Computed values

According to r2SCAN+rVV10, the reaction Si-O + HCl → Si-Cl + H-O of one molecule with one Si-O bond in vitreous Al2SiO5 (min. found across such bonds) (remark: this method missed its lab check on reaction energies; a learned potential made the glass; the search is unsure in glasses with a metal) has a reaction energy relative to the gas-phase molecule and the pristine glass (negative = exothermic) of 0.01 eV. At the LAK on r2SCAN geometries level, an O atom (bonded to 4 In; 2.71 Å from the defect) at an O vacancy holding two H (charge 0; as two H on metals; the missing O was bonded to 3 In; nearest metals In at 1.8 Å, In at 2.2 Å, In at 2.3 Å, In at 3.1 Å and In at 3.3 Å) in a-InZnO (In:Zn = 5:1) (remark: such values missed their lab check; a learned potential made the glass; includes a lasting rearrangement of the glass) shows a nuclear quadrupole coupling constant C_Q of ¹⁷O of 2.52 MHz. According to B2GP-PLYP-D3(BJ)//ωB97X-D3(BJ), gaseous Ge(Me-amd)2 (name: bis(N,N'-dimethylacetamidinato)germanium) (remark: not checked against measurements) has a vertical ionization energy of 7.09 eV and an adiabatic ionisation potential (AIP) of 6.29 eV. According to DFT (r2SCAN), C substituting for N at a mixed (a+c) threading dislocation in AlN (P63mc) (b = 1/3⟨11-23⟩, line direction [0001], slip plane (1-100), lowest-energy core found, one defect every 10.0 Å along the line) (remark: this method missed its lab check in Si; may not be converged with the cell's size) has a binding energy to the dislocation in charge state -1 (positive = attractive) of 1.08 eV, a binding energy to the dislocation in charge state +1 (positive = attractive) of 3.28 eV and a binding energy to the dislocation in charge state 0 (positive = attractive) of 1.93 eV. According to r2SCAN+rVV10, the reaction Ni* + 2 F* + 2 Ga(NMe2)3(g) → Ni vacancy + Ni(NMe2)2(g) + 2 GaF(NMe2)2(g) at a top Ni atom (originally bonded to 5 F) on (110) NiF2 (1.20 nm² slab cell) (remark: this method missed its lab check on which materials etch; its electronic state is in doubt) has an energy of the overall reaction per atom removed of 4.73 eV. According to LAK on r2SCAN geometries, a Ga atom (bonded to 5 O at 1.85 to 2.30 Å) in a-InGaO (In:Ga = 1:5) (sample 6, generated by quenching, no defect introduced) (remark: such values missed their lab check; a learned potential made the glass; the sign means little, as η is near 1) has a ⁷¹Ga quadrupole coupling constant (C_Q) of 10.1 MHz. At the PBEsol with a finer k-mesh on r2SCAN+rVV10 geometries level, a short-circuited CoAl(110)/HfO2(001)/CoAl(110) capacitor with a ferroelectric Pca2_1 film (sharp-interface monodomain model, 8 cation planes, CoAl (CsCl prototype) strained to the film's in-plane cell, cubic fluorite reference for P) (remark: the same calculation in HSE06 missed its lab check; the electrode is strained by up to 7.3%) shows a Φp (P pointing toward the interface) of 1.90 eV. At the PBE0-D3(BJ) on r2SCAN+rVV10 geometries level, the reaction Sr-O + HF → Sr-F + H-O of one molecule with one Sr-O bond in vitreous SrTiO3 (a single bond of length 2.66 Å selected for low TS energy, target Sr bound to 7 O, departing O bound to 1 Ti plus 3 Sr at 81°, 107° and 136° from the bond) (remark: a learned potential made the glass; the molecule falls apart with no barrier; the attacked bond doesn't fully break) shows a calculated HOMO–LUMO gap of the product cell at Γ of 5.19 eV. At the RPBE level, a single copper adatom on the (111) surface of platinum with quarter-monolayer iodine coverage (remark: not checked against measurements; the added element's arrangement is assumed) shows an activation energy for adatom hopping along the easiest direction of 0.379 eV. At the DFT (r2SCAN) level, a Zn atom (bonded to 4 O and 1 H; to 4 O without the defect; 2.16 Å from the defect) at interstitial H (charge -1; as H on metal; nearest metals Zn at 1.6 Å, Zn at 1.8 Å, Zn at 2.2 Å, Zn at 3.3 Å and Zn at 3.3 Å) in a-InZnO (In:Zn = 1:5) (remark: not checked against measurements; a learned potential made the glass; usually not the lowest form at this charge; includes a lasting rearrangement of the glass; without the cell's charged background, about 0.2 eV higher per unit of positive charge; with the core hole its sign may differ) shows an initial-state Zn 1s core-level binding energy shift relative to the Zn average in the defect-free film of 0.06 eV and an initial-state ΔBE(Zn 1s) vs. the same atom without the defect of -0.12 eV. According to a mean-field microkinetic model on rev-vdW-DF2 (worse than guessing on published processes), thermal ALD of NiSi on Ni/Si-terminated NiSi(010) (axes b < a < c) from NiCp2, then Si2Cl6, then H2 (doses: 10 Pa for 2 s then 100 Pa for 10 s then 100 Pa for 10 s, with 5 s purges) (remark: this model missed its lab check; growth from the precursor alone may be false; the model has no sink for the precursor's carbon, so any that stays limits growth; saturation is unsure, as dense layers rebuild the surface; self-limited growth, off the film's composition) has a net Ni GPC at 200 °C of 0.58 atoms/nm², a net Si GPC at 200 °C of 0.00 atoms/nm², a net Ni GPC at 400 °C of 3.5 atoms/nm² and a net Si GPC at 400 °C of 1.7 atoms/nm². According to TASK, H at an interstitial site near the interface between the MoS2 monolayer and its amorphous Al2O3 overlayer (0.4 Å into the monolayer MoS2 from interface 2, bonded to 1 S at charge +1, bonded to 1 S at charge -1) (remark: one site in one model; the same calculation in HSE06 missed its lab check) has a Fermi level at the +1/0 charge-state crossover, relative to the monolayer MoS2 VBM of 1.56 eV and a Fermi level at the 0/-1 charge-state crossover, relative to the monolayer MoS2 VBM of 1.69 eV. At the transition-state theory on rev-vdW-DF2//r2SCAN+rVV10 level, the reaction Cl* + H* → HCl(g) (recombinative desorption) at two top atoms that face each other across a trough (In-Cl and Sb-H) on otherwise unpassivated InSb(110) surface (in-plane supercell area 1.80 nm²) (remark: r2SCAN+rVV10 missed its lab check on barriers; the products lie above the transition state) shows a log10 of k in 1/s for the activated step at a temperature of 300 °C of 9.8, a log10 of k in 1/s for the activated step at a temperature of 400 °C of 10.2 and a log10 of k in 1/s for the activated step at a temperature of 500 °C of 10.5. According to DFT-PBEsol, the band of the C-C stretch of CH bonded to two C and Rh (mixed with the bend of CH bonded to two C and Rh; the highest in wavenumber of 3 such; 2 modes per cell) at the reacting site after the step RuCp2 → Ru(C5H5)* + C5H5* on pristine Rh(111) (1.0 nm² per periodic cell) (remark: not checked against measurements; the product may have lower forms) has an integrated IR absorption intensity per cell, polarised along the surface normal of 0.0 km/mol. According to RPBE on r2SCAN geometries, Be diffusion via vacancies in AlV2C (P63/mmc) (substitutional on the Al site, paired with V_Al) (remark: not checked against measurements; activation energies built on it missed their lab check) has a migration energy in the (001) plane of 0.78 eV and an energy of the highest solute–vacancy exchange transition state above the lowest-energy solute–vacancy pair of 0.72 eV. At the HSE06-D3(BJ)//r2SCAN+rVV10 level, the etch step *GaCl + HCl(g) → *GaCl-Cl + H (on 1 Sb) (HCl splitting its H-Cl bond; once the site has reacted with 1 HCl) on uncovered GaSb (110) crystal face (A_cell = 1.58 nm²) (remark: its k-points omit Γ, so the gap may be too wide; the saddle covers only a later part of the step) shows a calculated thin-slab bandgap (transition state, surface states included) of 1.66 eV.